First-principles data

With LAK on r2SCAN geometries, we obtain for an O atom (bonded to 2 In and 1 Ga; 3.51 Å from the defect) at an O vacancy (charge 0; the missing O was bonded to 2 In and 1 Zn; nearest metals In at 1.7 Å, In at 2.0 Å, Zn at 2.6 Å, Ga at 3.4 Å and Ga at 3.7 Å) in amorphous InGaZnO4 (remark: such values missed their lab check; a learned potential made the glass) a nuclear quadrupole coupling constant C_Q of ¹⁷O of 3.31 MHz.